Ga₂HgSe₂Te₂ (space group C2) was studied in GW (G0W0@HSE06), where its theoretical lowest direct band-gap energy E_dir equals 1.781 eV. Within evGW@r2SCAN, half-Heusler TiPtGe (space group F-43m) (+0.75% uniaxial strain along [110]) is found to have a theoretical lowest direct band-gap energy E_dir of 2.352 eV. AuBaBiSr (space group F4̄3m) was studied in r2SCAN+rVV10, where its theoretical lowest direct band-gap energy E_dir equals 1.068 eV. Within HSE06, AlGaS₃ (space group Cc) (under uniaxial strain of +1% in the [001] direction) is found to have a theoretical lowest direct band-gap energy E_dir of 3.338 eV. Within HSE06, Au₂CsK₂RbSb₂ (space group Pm) ((001) plane strained biaxially by -1.5%) is found to have a theoretical lowest direct band-gap energy E_dir of 1.577 eV. Ba₃O₂P₂Se₆ (space group P3̄m1) (using the Ba₃P₂O₂S₆ cell parameters) was studied in HSE06, where its theoretical lowest direct band-gap energy E_dir equals 1.623 eV. phenacite-type Ge₃N₄ was studied in r2SCAN, where its theoretical lowest direct band-gap energy E_dir equals 2.606 eV. Within HISS+SOC, Hg₂SSe₃Zn₂ (space group P3m1) is found to have a theoretical lowest direct band-gap energy E_dir of 1.083 eV and a harmonic mean of the directional hole effective masses of 0.273 m₀.